{"compound": "orthorhombic MoO3Y", "space_group": "#62", "method": "HSE06+D3", "ΔHf [eV atom⁻¹]": -2.7}
{"compound": "tetragonal La4Se3Sn", "space_group": "#139", "method": "r2SCAN", "magnetic moment per atom [μB/atom]": 0.0}
{"compound": "monoclinic CdTe3Zn2", "space_group": "#9", "method": "AMSET without the carriers' screening of phonons (r2SCAN's bands fitted to HSE06's, with spin-orbit coupling)", "polar optical phonon (POP) fraction of intrinsic hole scattering at 300 K [%]": 94, "best-to-worst-axis S²σ ratio at 300 K from AMSET, at the hole concentration that maximises the best-axis S²σ": 1.0, "p-type PF_max (AMSET, best axis, 300 K) [μW/(cm K²)]": 7.7, "p-type conductivity at p = 10¹⁹ cm⁻³ and 300 K (AMSET) [S/cm]": 77, "μp from AMSET at 300 K and 10¹⁹ holes/cm³ [cm² V⁻¹ s⁻¹]": 48}
{"compound": "Pb3(AsO4)2", "space_group": "C2/c", "method": "perturbation theory (r2SCAN)", "electronic relative permittivity εel provided to AMSET": 4.0}
{"compound": "rhombohedral BrSb2Se", "space_group": "#166", "method": "HSE06", "calculated minimum direct band gap [eV]": 0.21}
{"compound": "triclinic BO3S3Sm3", "space_group": "#2", "method": "r2SCAN", "bulk elastic modulus [GPa]": 99}
{"compound": "orthorhombic AlCuMg14O16", "space_group": "#47", "method": "Boltzmann equation in r2SCAN", "average relative linewidth ⟨Γ/ω⟩ at 300 K from the r2SCAN phonon Boltzmann equation [%]": 2.96, "isotropic average of the lattice thermal conductivity at 300 K at the r2SCAN level [W/(m K)]": 9.33}
{"compound": "Zn(N3)2", "space_group": "C2", "method": "r2SCAN", "G-modulus [GPa]": 8, "Young's modulus [GPa]": 21}
{"compound": "monoclinic Ca2FeNbO6", "space_group": "#14", "method": "r2SCAN, with HSE06's ε∞", "highest optical phonon frequency for q → 0 including the nonanalytic term [1/cm]": 784}
{"compound": "triclinic AlCu5Pt4", "space_group": "#2", "method": "r2SCAN", "rms Fermi velocity [10⁵ m/s]": 6.95, "ωp (E ∥ a) [eV]": 6.06, "plasma frequency for light polarized along b [eV]": 5.90, "ωp (E ∥ c) [eV]": 5.30}
{"compound": "cubic B12CaNd", "space_group": "#225", "method": "r2SCAN", "remark": "4f moments left out", "magnetic moment per atom [μB/atom]": 0.0}
{"compound": "MAX-phase CGaSc2", "method": "r2SCAN", "volume per atom [A^3/atom]": 17}
{"compound": "orthorhombic GeLiPt", "space_group": "#62", "method": "r2SCAN", "spectral width of the hyperbolic region [eV]": 0.00, "chroma C*": 6, "lightness L*": 81, "a* value": -2, "yellowness (b*)": 6, "smallest eigenvalue of the plasma frequency tensor [eV]": 3.93}
{"compound": "NaGe2N3", "space_group": "Cmc21", "method": "r2SCAN, Reuss's bound at 300 K", "BR (300 K, r2SCAN) [GPa]": 147.0}
{"compound": "rhombohedral ordered Mg0.5Cd0.5O", "space_group": "#166", "method": "phonons at Γ and the response to a field (r2SCAN)", "zero-frequency dielectric constant ε(0) given to AMSET": 14.4, "polar phonon effective energy ħω_eff [meV]": 68}
{"compound": "rhombohedral BiGeTe3", "space_group": "#148", "system": "temperature: 600, bands: hse06, carriers: electrons, doping: 19", "method": "phonons at Γ and the response to a field (r2SCAN+rVV10)", "zero-frequency dielectric constant ε(0) given to AMSET": 27.8, "polar phonon effective energy ħω_eff [meV]": 15}